At the r²SCAN level, zinc at the coincidence-lattice interface of rhodium (111) with the oxygen-terminated (0001) face of α-quartz SiO2 (one impurity atom per 0.81 nm², near-coincidence match of 13:4 surface cells, in-plane rotation 13.9°, misfit accommodated by straining SiO2 -1.5% and -1.5%) (remark: not checked against measurements; an idealized interface, with no sites tried inside the SiO2; the host has moments that may be an artifact; the fracture surfaces are metastable; the bare oxygen-rich face may have a lower form) shows a ΔE_seg^s, bulk Rh substitutional site → Rh fracture surface (negative if segregation is favored) of -1.25 eV.

At the r²SCAN level, Ag at the Σ7 (321)[-111] symmetric tilt grain boundary in fcc Rh (one solute atom per 0.81 nm²) (remark: not checked against measurements; the host has moments that may be an artifact) shows a free surface segregation energy E_seg (bulk Rh substitutional reference, most stable site on either fracture surface, exothermic negative) of -1.65 eV.

At the r²SCAN level, Co at the coincidence boundary between Rh (111) and TiN (001) (one impurity atom per 1.00 nm², near-coincidence match of 16:11 surface cells, in-plane rotation 4.3°, misfit accommodated by straining TiN 2.4% and -0.8%) (remark: not checked against measurements; an idealized interface, with no sites tried inside the TiN; the host has moments that may be an artifact) shows a ΔE_seg^s, bulk Rh substitutional site → TiN fracture surface (negative if segregation is favored) of 2.37 eV.